Simulation summary

At the DD-PBE0 on r2SCAN+rVV10 geometries level, perovskite BaTiO$_{3}$ with 1 Ba replaced by Y and 1 Ti by Al in a supercell of 8 formula units (one quasi-random cell, stress-free, space group Cm) (remark: not checked against measurements) shows a calculated band gap E$_{g}$ of 3.6 eV. According to rev-vdW-DF2, a bilayer of HfSSe (Se-Hf-S from the bottom) on HfSSe (S-Hf-Se from the bottom) in AbC AcB stacking (sites lettered from the bottom, anions in capitals) (remark: not checked against measurements) has a calculated band gap E$_{g}$ of 0.6 eV. At the HSE06 on r2SCAN+rVV10 geometries level, layered hexagonal GaN alloyed with Zn and Ge (25% and 25% of the cation sublattice, respectively), flat layers imposed (stress-free, one quasi-random Ga24Zn12Ge12N48 cell) (remark: this method missed its lab check) shows a calculated band gap E$_{g}$ (counting any defect levels) of 1.6 eV. According to PBEsol, tetragonal (P42/nmc) ZrO$_{2}$ with S on 1.56% of the anion sites (stress-free, Zr32O63S cell) (remark: not checked against measurements) has a calculated band gap E$_{g}$ (counting any defect levels) of 3.3 eV. At the r2SCAN level, the antipolar Pbca phase of Hf$_{0.25}$Zr$_{0.75}$O$_{2}$ with 3.12% Ti substitution on the cation sublattice (stress-free, one quasi-random Zr24Hf7TiO64 cell) (remark: not checked against measurements) shows a calculated band gap E$_{g}$ (counting any defect levels) of 3.5 eV. According to PBEsol, rock-salt ZnO co-doped with 8.33 at.% Na and 8.33 at.% Sc (cation basis) (stress-free, one quasi-random Zn40Na4Sc4O48 cell) (remark: the same calculation in HSE06 missed its lab check) has a calculated band gap E$_{g}$ (counting any defect levels) of 1.3 eV. At the HSE06 on r2SCAN+rVV10 geometries level, rock-salt AlN co-doped with 4.17 at.% Ca and 4.17 at.% Ge (cation basis) (stress-free, one quasi-random Al44Ca2Ge2N48 cell) (remark: this method missed its lab check) shows a calculated band gap E$_{g}$ (counting any defect levels) of 4.3 eV. According to HSE06 on r2SCAN+rVV10 geometries, Ge/Ti co-substituted ZrO$_{2}$ (monoclinic, P21/c) with cation fractions of 6.25% and 6.25%, respectively (stress-free, one quasi-random Zr28Ge2Ti2O64 cell) (remark: not checked against measurements) has a calculated band gap E$_{g}$ (counting any defect levels) of 4.7 eV. According to HSE06 on r2SCAN+rVV10 geometries, layered hexagonal (held flat) GaN with In on 16.7% of the cation sites (clamped to the wurtzite phase's (0001) plane at -2% biaxial strain, one quasi-random Ga40In8N48 cell) (remark: this method missed its lab check) has a calculated band gap E$_{g}$ (counting any defect levels) of 2.7 eV. At the PBEsol level, Sr- and W-codoped o-Hf$_{0.5}$Zr$_{0.5}$O$_{2}$ (Pca2₁), Sr at 3.12% and W at 3.12% of the cation sublattice (stress-free, one quasi-random Hf15Zr15SrWO64 cell) (remark: not checked against measurements) shows a calculated band gap E$_{g}$ (counting any defect levels) of 2.5 eV. At the PBEsol level, Pbca-type antipolar ZrO$_{2}$ with a cation-site Al fraction of 6.25% and a compensating O-site vacancy fraction of 1.56%, dopants filled successively into adjacent cation planes normal to the polar-phase c axis (stress-free, Zr30Al2O63 cell) (remark: not checked against measurements) shows a calculated band gap E$_{g}$ (counting any defect levels) of 3.7 eV. According to PBEsol, non-polar orthorhombic (Pbcn) HfO2 with Sr on 3.12% of the cation sites and Ta on 6.25% of the cation sites (stress-free, one quasi-random Hf29Ta2SrO64 cell) (remark: not checked against measurements) has a calculated band gap E$_{g}$ (counting any defect levels) of 4.2 eV. At the DD-PBE0 on r2SCAN+rVV10 geometries level, perovskite-phase BaZrO$_{3}$ with 2 yttrium substituted for zirconium and 1 oxygen vacancy for every 8 formula units (lowest arrangement found, stress-free, space group Pmm2) (remark: not checked against measurements) shows a calculated band gap E$_{g}$ of 4.4 eV. According to HSE06 on r2SCAN+rVV10 geometries, orthorhombic antipolar HfO$_{2}$ (space group No. 61, Pbca) containing gadolinium on 12.5% of its cation sites and charge-balancing oxygen vacancies on 3.12% of its O sites (clamped to the polar phase's (001) plane at 0% biaxial strain, in its own lowest orientation, one quasi-random Hf28Gd4O62 cell) (remark: not checked against measurements; 4f levels left out) has a calculated band gap E$_{g}$ (counting any defect levels) of 5.4 eV. According to HSE06 on r2SCAN+rVV10 geometries, an NbOI2-type monolayer of NbOCl2 (at +4% strain along the halogen-bridged axis with the other axis held, relaxed from a polar start) (remark: not checked against measurements) has a calculated band gap E$_{g}$ of 1.7 eV. According to HSE06 on r2SCAN+rVV10 geometries, Al/W co-substituted ZrO$_{2}$ (monoclinic, P21/c) with cation fractions of 12.5% and 6.25%, respectively (stress-free, one quasi-random Zr26Al4W2O64 cell) (remark: not checked against measurements) has a calculated band gap E$_{g}$ (counting any defect levels) of 4.1 eV.